Calculated properties

According to transition-state theory on rev-vdW-DF2//r2SCAN+rVV10, the reaction [C4H9S]* + Mo(CO)6 → [C4H9S]Mo(CO)5* + CO at a full inhibitor layer of butanethiol (bound by BuSH → C4H9S* + ½ H2; 5.6 per nm²) on clean TiN(100) (1.78 nm² cell, gas at 10 Pa) (remark: not checked against measurements; from a constrained structure, not a true saddle; its electronic state is in doubt; the reference layer relaxed to a lower form; with estimated vibrations) has an activation energy for reaction out of the adsorbed state from the Arrhenius equation at 250 °C of 5.36 eV and a common logarithm of the forward reaction rate coefficient (per second, from the adsorbed state) at 250 °C of -41.0.
According to transition-state theory on rev-vdW-DF2//r2SCAN+rVV10, the reaction [C7H17NO2Si]H* + Hf(NMe2)4 → [C7H17NO2Si]Hf(NMe2)3* + HNMe2 (Hf(NMe2)4 = tetrakis(dimethylamido)hafnium) at a full inhibitor layer of (3-aminopropyl)triethoxysilane (bound by APTES → SiC7H18NO2* + C2H5O*; 1.3 per nm²) on bare tungsten(110) (1.48 nm² cell, gas at 10 Pa) (remark: not checked against measurements; its electronic state is in doubt; the reference layer relaxed to a lower form; with estimated vibrations) has an activation energy for reaction out of the adsorbed state from the Arrhenius equation at 250 °C of 0.69 eV and a common logarithm of the forward reaction rate coefficient (per second, from the adsorbed state) at 250 °C of 1.9.
According to transition-state theory on rev-vdW-DF2//r2SCAN+rVV10, bis(ethylcyclopentadienyl)ruthenium adsorbed on a full inhibitor layer of (dimethylamino)trimethylsilane (bound by SiMe3(NMe2) + H* → SiC3H9* + C2H7N; 2.8 per nm²), less one molecule per cell, on hydroxyl-covered wurtzite ZnO(0001) (bridging OH coverage 5.6 nm⁻²) (1.44 nm² cell, gas at 10 Pa) (remark: not checked against measurements; the polar slab has an unscreened field; with estimated vibrations) has a base-10 logarithm of the equilibrium fractional coverage of the intact adsorbate at 250 °C, without reactions of -7.1.
At the transition-state theory on optB88-vdW//r2SCAN+rVV10 level, H2 adsorbed on a full inhibitor layer of butanoic acid (bound by nPrCOOH → C4H7O2* + ½ H2; 6.3 per nm²) on bare ruthenium(0001) (1.57 nm² cell, gas at 10 Pa) (remark: r2SCAN+rVV10 missed its lab check on layers' densities and losses) shows a base-10 logarithm of the equilibrium fractional coverage of the intact adsorbate at 250 °C, without reactions of -8.4.
According to transition-state theory on rev-vdW-DF2//r2SCAN+rVV10, the reaction Ru(EtCp)2 → Ru(EtCp)* + EtCp* (Ru(EtCp)2 = bis(ethylcyclopentadienyl)ruthenium) on hydroxylated (-111) surface of monoclinic HfO2 with terminal and bridging OH coverages of 2.3 and 2.3 nm⁻², respectively (1.31 nm² cell, gas at 10 Pa) (remark: this method missed its lab check on sticking probabilities; the product can fall back, so it assumes a further step that takes 1 s; with estimated vibrations) has a log10 of the net rate per site in s⁻¹ at 150 °C, ignoring competing reactions of -26.1, a log10 of the net rate per site in s⁻¹ at 250 °C, ignoring competing reactions of -23.8, a log10 of the net rate per site in s⁻¹ at 350 °C, ignoring competing reactions of -22.3 and a log10 of the net rate per site in s⁻¹ at 450 °C, ignoring competing reactions of -21.2.
At the r2SCAN+rVV10 level, the reaction [C2H3O2]* + HfCp2Me2 → Me* + [C2H3O2]Hf(C5H5)2Me* (HfCp2Me2 = bis(cyclopentadienyl)dimethylhafnium) at a full inhibitor layer of acetic acid (bound by AcOH → C2H3O2* + ½ H2; 6.7 per nm²) on bare Cu(111) (1.48 nm² cell) shows a reacting Hf-O distance at the transition state of 2.12 Å, a reacting Hf-C distance at the transition state of 3.06 Å and a reacting C-Cu distance at the transition state of 3.38 Å.
According to transition-state theory on optB88-vdW//r2SCAN+rVV10, the reaction MoO2Cl2 → MoOCl2* + O* at a full inhibitor layer of hexanethiol (bound by HexSH → C6H13S* + ½ H2; 5.9 per nm²), less one molecule per cell, on bare Mo(110) (1.54 nm² cell, gas at 10 Pa) (remark: not checked against measurements; from a constrained structure, not a true saddle; the adsorbed precursor is ionized, so this holds only at about one per cell; the inhibitors move aside, over an unknown barrier; the reference layer relaxed to a lower form; the top may be a constrained point on the way into the layer; with estimated vibrations) has a log10 of the net rate per site in s⁻¹ at 250 °C, ignoring competing reactions of 1.7, a log10 of the net rate per site in s⁻¹ at 400 °C, ignoring competing reactions of 1.2 and a log10 of the net rate per site in s⁻¹ at 550 °C, ignoring competing reactions of 0.9.
At the transition-state theory on rev-vdW-DF2//r2SCAN+rVV10 level, the reaction MoCl5 → MoCl4* + Cl* at a full inhibitor layer of benzoic acid (bound by PhCOOH + OH* → C7H5O2* + H2O; 4.5 per nm²), less one molecule per cell, on amorphous Al2O3 with 7.2 OH per nm² (1.11 nm² cell, gas at 10 Pa) (remark: not checked against measurements; a product has no bond to the surface, and might desorb; a surface atom is drawn up, over an unknown barrier; from a constrained structure, not a true saddle; one patch of a glass that a learned potential made; the product can fall back, so it assumes a further step that takes 1 s; the slab has a lower form; with estimated vibrations) shows a log10 of the net rate per site in s⁻¹ at 250 °C, ignoring competing reactions of -9.4, a log10 of the net rate per site in s⁻¹ at 400 °C, ignoring competing reactions of -8.1 and a log10 of the net rate per site in s⁻¹ at 550 °C, ignoring competing reactions of -8.9.
At the r2SCAN+rVV10 level, the reaction C8H18O3P* + H2 → OctPO3H2 + H* at a full inhibitor layer of octylphosphonic acid (bound by OctPO3H2 + OH* → PC8H18O3* + H2O; 4.1 per nm²) on amorphous SiO2 with 4.1 OH/nm² (1.45 nm² cell) (remark: this method missed its lab check on layers' densities and losses; one patch of a glass that a learned potential made; the reference surface relaxed to a lower form; the slab has a lower form) shows a transition-state energy relative to the adsorbed state of 1.63 eV, a transition-state energy referenced to the reactants at infinite separation of 1.59 eV, a reaction energy before product desorption, relative to the separated reactants of 0.97 eV, a reaction energy between isolated reactants and isolated products of 2.35 eV and an energy of desorption of the volatile product of 1.38 eV.
At the transition-state theory on rev-vdW-DF2//r2SCAN+rVV10 level, the reaction Ti(NMe2)4 → Ti(NMe2)3* + NMe2* (Ti(NMe2)4 = tetrakis(dimethylamido)titanium) on amorphous RuO2 film on Ru(0001) bearing 3.8 OH/nm² (model of the native oxide on Ru) (1.57 nm² cell, gas at 10 Pa) (remark: this method missed its lab check on sticking probabilities; includes a change of the surface's moments; includes a rearrangement of the surface; its electronic state is in doubt; one patch of a glass that a learned potential made; other bonds change too; with estimated vibrations) shows a common logarithm of the forward reaction rate coefficient (per second, from the adsorbed state) at 250 °C of -2.2.
According to transition-state theory on r2SCAN+rVV10, (cyclopentadienyl)tris(dimethylamido)hafnium adsorbed on Si(100)-(2×1), with one NH2 and one H on each dimer, and every NH2 on the same side of the row (1.18 nm² cell, gas at 10 Pa) (remark: not checked against measurements) has a base-10 logarithm of the equilibrium fractional coverage of the intact adsorbate at 250 °C, without reactions of -8.9.
At the optB88-vdW//r2SCAN+rVV10 level, the reaction [C8H17O3P]H* + Ru(EtCp)2 → [C8H17O3P]Ru(EtCp)* + EtCpH (Ru(EtCp)2 = bis(ethylcyclopentadienyl)ruthenium) at a full inhibitor layer of octylphosphonic acid (bound by OctPO3H2 + NH2* → PC8H18O3* + NH3; 4.3 per nm²), less one molecule per cell, on amorphous Si3N4 surface with 4.3 NH2 nm⁻² and 4.3 NH nm⁻² (1.16 nm² cell) (remark: not checked against measurements; from a constrained structure, not a true saddle; its edge-sharing tetrahedra may be unusually reactive; one patch of a glass that a learned potential made; the reference layer relaxed to a lower form; the slab has a lower form) shows a transition-state energy referenced to the reactants at infinite separation of 0.95 eV and a transition-state energy relative to the adsorbed state of 1.81 eV.
At the transition-state theory on rev-vdW-DF2//r2SCAN+rVV10 level, the reaction [C4H9O3P]H* + MoCl5 → [C4H9O3P]MoCl4* + HCl at a full inhibitor layer of butylphosphonic acid (bound by BuPO3H2 → PC4H10O3* + H*; 2.8 per nm²) on Co native oxide surface model: wurtzite CoO(0001), 5.7 OH/nm², all bridging (1.40 nm² cell, gas at 10 Pa) (remark: not checked against measurements; an unconfirmed saddle; its electronic state is in doubt; this method nearly closes the oxide's gap; with estimated vibrations) shows an activation energy for reaction out of the adsorbed state from the Arrhenius equation at 400 °C of 0.64 eV, a common logarithm of the forward reaction rate coefficient (per second, from the adsorbed state) at 400 °C of 8.4 and a log10 of the reactive sticking probability at 400 °C of 0.0.
At the transition-state theory on HSE06-D3(BJ)//r2SCAN+rVV10 level, the reaction O-H* + MoO2(acac)2 → O-MoO2(acac)* + Hacac (MoO2(acac)2 = bis(acetylacetonato)dioxomolybdenum) on Cu2O(100) with 5.6 bridging OH/nm² (model of native copper oxide) (1.43 nm² cell, gas at 10 Pa) (remark: r2SCAN+rVV10 missed its lab check on sticking probabilities; a lower path may exist; crowded by its periodic images; the saddle covers only part of the step) shows a log10 of the reactive sticking probability at 250 °C of 0.0.
According to r2SCAN+rVV10, H2 adsorbed on a full inhibitor layer of 3-hexyne (bound by hexyne + H* → C6H11*; 2.7 per nm²) on amorphous WO3 with 4.1 OH per nm² (a model of tungsten's native oxide) (1.46 nm² cell) (remark: this method missed its lab check on layers' densities and losses; one patch of a glass that a learned potential made) has an adsorption energy of the intact molecule, negative when bound of -0.07 eV.